DFT results

cubic O3Y2, N–vacancy defect pair (NO–VO), charge 0, spin 1/2, about C1 symmetry, nucleus: Y with 5 O at 2.18 to 2.27 Å, 4.21 Å from the atom with the most spin by HSE06 (remark: hardly checked against measurements for such a metal; the orbital term is left out, and may be large; the isotropic part lacks core polarization) -> ⁸⁹Y hyperfine A-tensor eigenvalue of smallest magnitude -48.8 MHz, intermediate-magnitude principal value of the ⁸⁹Y hyperfine tensor -49.2 MHz, largest-magnitude principal value of the ⁸⁹Y hyperfine tensor -66.5 MHz